Calculated properties

| Formula | Symmetry | Case | Theory | Average isomer shift relative to Ru metal [mm/s] |
|---|---|---|---|---|
| Ta5Ru3 | Cmmm | 99Ru Mössbauer effect | r2SCAN | -0.01 |
| Ru7IrO16 | Immm | 99Ru Mössbauer effect | r2SCAN | -0.25 |
| Zr6NiRu5 | Immm | 99Ru Mössbauer spectrum | r2SCAN | 0.00 |
| Ba2Ru3O8 | C2/m | 99Ru Mössbauer effect | r2SCAN | -0.26 |
| LaCeRu2Sn2 | Cm | 99Ru Mössbauer effect | r2SCAN | -0.46 |
| Y4Ru3Au | P4/mmm | 99Ru Mössbauer effect | r2SCAN | -0.15 |
| Ti2Ru3Si | Cmmm | 99Ru Mössbauer effect | r2SCAN | -0.19 |
| Sc6Ru5Zn | Immm | 99Ru Mössbauer spectrum | r2SCAN | -0.10 |